Compound; Space group; System; Method; Result
BaCaSb4; Pm; (10-3) facet; r²SCAN+rVV10; γ_surf 0.61 J/m2
CaHfN2; R-3m; -; r²SCANh; mean atomic volume 13.0 Å³ per atom
CdGa4P4S; R3m; -; r²SCAN+rVV10; net spin moment 0.00 μB/atom
Tl24Hg7BeBr40; I-4m2; -; HSEsol; formation energy per atom -0.79 eV per atom